Calculated properties

Formula & Case & Functional & Bond order between iron and chlorine from Wiberg analysis \\
\hline
aqueous [FeCl6]³⁻ & octahedral, sextet & ωB97M-V/SMD//B3LYP-D4 with no outer waters & 0.33 \\